Formula; System; Theory; Remark; Maximum coverage before sites run out or added molecules gain over 0.5 eV less than the first [molecules per nm²]
a-Al2O3 with an OH site density of 7.2 sites/nm²; inhibitor layer of ethanethiol (bound by EtSH + OH* → C2H5S* + H2O), surface cell area 1.11 nm²; r2SCAN+rVV10; "this method missed its lab check on layers' densities and losses; one patch of a glass that a learned potential made; the full layer is unfavourable at 200 °C and 100 Pa; the slab has a lower form"; 4.5